We ran PBEsol on a random distribution of Zn on the Al sublattice of nickel monoaluminide in No. 221 (24% of Al sites, equivalent to 11.8 per 100 total lattice sites) and found that its density is 6.75 g/cm³ and its volume change from the perfect crystal with as many sites (uncertain by 0.5 points or more) is -0.1 %.
We ran PBEsol on amorphous Ti45Si30C25 (melt-quenched) (remark: some light atoms bonded to each other; a learned potential made the glass) and found that its density is 4.28 g/cm³.
We ran rev-vdW-DF2 on solid Ga2(CH2SiMe3)4(OSiMe3)2 (CH2SiMe3 has SMILES C[Si](C)(C)[CH2-]) (molecular crystal, sp. gr. P1̄, Z(primitive) = 2, assumed isotypic with the In analogue) and found that its density is 1.192 g/cm³.
When amorphous Ti38B25N37 is calculated with r2SCAN (remark: not checked against measurements; a learned potential made the glass), the density is 4.27 g/cm³ and the rough bulk modulus is 180 GPa.
When a random distribution of Ag on the Al sublattice of aluminium in No. 225 (2.9 defects per 100 lattice sites) is calculated with PBEsol, the density is 3.01 g/cm³ and the volume change from the perfect crystal with as many sites (uncertain by 0.5 points or more) is -0.1 %.
We ran r2SCAN+rVV10 on polar orthorhombic (Pca21) HfO2 with Mg on 3.12% of the cation sites, compensating vacancies on 1.56% of the O sites and uncompensated vacancies on 1.56% of the O sites (stress-free, one quasi-random Hf31MgO62 cell) and found that its density is 10.299 g/cm³ and its effective polar phonon frequency is 311 cm-1.
When polar orthorhombic (Pca21) HfO2 with Y on 12.5% of the cation sites and compensating vacancies on 3.12% of the O sites ((001) film at +2% biaxial strain, one quasi-random Hf28Y4O62 cell) is calculated with r2SCAN+rVV10, the density is 9.456 g/cm³ and the effective polar phonon frequency is 274 cm-1.
We ran rev-vdW-DF2 on solid Fe(C12H20P)2 (C12H20P has SMILES CCc1[p-]c(CC)c(CC)c1CC) (molecular crystal, space group C2/c, 4 formula units per primitive cell) and found that its density is 1.294 g/cm³ and its lattice constant along the unique axis is 8.894 Å.
We ran PBEsol on a random distribution of F on the C sublattice of tungsten monocarbide in No. 187 (24% of C sites, equivalent to 11.8 per 100 total lattice sites) (remark: many defects may have changed form on relaxing) and found that its density is 15.1 g/cm³ and its volume change from the perfect crystal with as many sites (uncertain by 0.5 points or more) is 5.3 %.